Computed values

SevenNet-0 (machine-learned potential) gives a Cu substitutional on Zn in intermetallic Ca3Ni7Zn2 in C2/m (1 in 6) a substitutional energy of 0.44 eV. DFT-PBEsol predicts that a Pt substitutional on Ag in intermetallic AuAgIn4 in P4/mmm (1 in 4) has a substitutional energy of -1.33 eV. DFT-HSE06 predicts that a Co substitutional on Nb in niobium tetratelluride (NbTe4) in C2/c (1 in 6) (remark: doubtful: it includes the strain energy of another functional's geometry) has a substitutional energy of 2.04 eV. DFT (LDA) predicts that a vanadium substitutional on Ta in TaWMoP3 (tantalum tungsten molybdenum phosphide) in R3 (1 in 4) (remark: doubtful: it includes the strain energy of another functional's geometry) has a substitutional energy of 0.06 eV. DFT-HSE06 predicts that a Te substitutional on S (next to 1 Ag, 2 Cr and 1 Ti) in AgCrTiS4 (silver chromium titanium sulfide) in I212121 (1 in 16) (remark: doubtful: it includes the strain energy of another functional's geometry) has a substitutional energy of 1.30 eV. DFT-r2SCAN predicts that an Au substitutional on W in WAlO4 (tungsten aluminum oxide) in Cmmm (1 in 4) has a substitutional energy of 6.43 eV. vdW-DF2 predicts that a H substitutional on Ga in indium gallium zinc oxide (InGaZnO4) in R3m (1 in 4) (remark: doubtful: it includes the strain energy of another functional's geometry) has a substitutional energy of 5.27 eV. mBEEF predicts that a Ti substitutional on Mg in magnesium dicarbide (MgC2) in P42/mnm (1 in 16) (remark: doubtful: it includes the strain energy of another functional's geometry) has a substitutional energy of 0.10 eV.